Computed values

DFT-HSE06 gives C on N's site next to Si on B's site in h-BN (P63/mmc) (at the measured lattice, charge +1, spin 1/2, about Cs symmetry, nucleus: B with 3 N at 1.44 to 1.46 Å, 2.79 Å from the atom with the most spin) a quadrupole coupling eQVzz/h of ¹¹B of 3.76 MHz, a field-gradient asymmetry η of 0.04, a net spin on the atom (in its Voronoi cell) of 0.008 electrons and a net p spin on the atom (in its PAW sphere) of 0.005 electrons.
DFT-HSE06 gives the B(C)-S(C) complex in C (Fd-3m) (charge 0, spin 1/2, about Cs symmetry, nucleus: B with 3 C at 1.55 to 1.56 Å and 1 S at 1.72 Å, part of the defect, 1.72 Å from the atom with the most spin) a quadrupole coupling eQVzz/h of ¹¹B of 1.98 MHz, a field-gradient asymmetry η of 0.07, a net spin on the atom (in its Voronoi cell) of 0.006 electrons, a net s spin on the atom (in its PAW sphere) of -0.002 electrons and a net p spin on the atom (in its PAW sphere) of -0.009 electrons.